rhombohedral ordered Ge₀.₇Si₀.₃ (R3m, no. 160) / GFN1-xTB (tight binding) (remark: doubtful: the gap is so narrow that the bands may be inverted) / orientationally averaged effective hole mass (harmonic average): 0.089 m_e
rhombohedral In₅Cl₉ (R-3c, no. 167), P = 1.5 GPa / revTPSS / orientationally averaged effective hole mass (harmonic average): 2.056 m_e
monoclinic MgCdZn₂O₄ (Cm, no. 8), biaxial ε_∥ = -2%, (001) plane / PBE+D4 / orientationally averaged effective hole mass (harmonic average): 0.514 m_e
tetragonal Sr₃HfTi₂O₉ (P4/mmm, no. 123), -1.2% uniaxial deformation along [001] / r²SCAN+rVV10 (remark: doubtful) / orientationally averaged effective hole mass (harmonic average): 1.241 m_e